Calculated properties

r2SCAN predicts that Sr2Pd4Zn3In (P-4m2) has an average QTAIM charge of Sr of 1.41 e, an average QTAIM charge of Pd of -0.86 e, an average QTAIM charge of Zn of 0.11 e and an average QTAIM charge of In of 0.29 e. r2SCAN predicts that Y5ScIn6 (Immm) has a formation energy of -0.58 eV/atom. r2SCAN predicts that Sc5NiPt4 (P4/mmm) has a D(EF) with spin-orbit interaction of 0.56 per eV per atom and a cohesive energy Ec including the spin-orbit interaction of 5.64 eV/atom. r2SCAN predicts that MnRhS4 (P21/c) has a R(450 nm) of 42 %, a R(550 nm) of 47 %, a R(633 nm) of 50 % and a R(650 nm) of 50 %. r²SCAN+rVV10 shifted to the HSE06 gap predicts that C17H11Cl2N3Zn (P-1) has a calculated excess of the optical onset over the energy gap of 0.07 eV, a photon energy at which the direct absorption coefficient reaches 10 μm⁻¹ of 3.04 eV, an α_direct at λ = 589 nm of 0.00 per μm and an ideal solar cell efficiency for a 0.5 μm thick absorber with direct absorption only of 14.3 %. r²SCAN+rVV10 gives C12H16Cs2N12O16Zn (C2/m) a rate of change of the band gap with pressure of -37.5 meV/GPa, a calculated band-gap deformation potential dE_g/d ln V of 0.91 eV, a calculated change in the smallest direct energy gap per unit volumetric strain of 0.91 eV and a bulk modulus of 24.3 GPa. r²SCAN+rVV10 gives Ba8Bi3PBr4 (R-3m) a Ba 5p PDOS per atom integrated over occupied states of 6.0, a normalized first moment of the occupied Ba 5p projected density of states about the VBM of -13.49 eV, a Bi 6s PDOS per atom integrated over occupied states of 1.8, a normalized first moment of the occupied Bi 6s projected density of states about the VBM of -9.09 eV, a Bi 6p PDOS per atom integrated over occupied states of 5.0 and a normalized first moment of the occupied Bi 6p projected density of states about the VBM of -0.58 eV. r2SCAN predicts that Zr12Zn3In (P4/mmm) has an In 5p PDOS per atom integrated over occupied states of 2.5 and an occupied In 5p band center relative to the Fermi level of -2.28 eV.